DFT results

wurtzite GaN (space group P63mc), vacancy of Ga next to interstitial F, net spin 1 μB at charge -1 and 0 μB at charge -2 | HSE06 | (-1/-2) double acceptor level above the valence band: 1.96 eV | (-1/-2) double acceptor level below the conduction band: 1.25 eV